Simulation summary

tantalum niobium nitride TaNb3N4 [C2], C2 ordered phase, 38% dissimilar pairs
functional: LDA (VWN)
remark: doubtful: it includes the strain energy of another functional's geometry
energy relative to the C2 order with 50% unlike pairs: -0.165 meV/atom

In3PAs2 [C2], C2 order with 56% unlike pairs
functional: WC
remark: doubtful: it includes the strain energy of another functional's geometry
energy relative to the C2 order with 50% unlike pairs: 0.947 meV/atom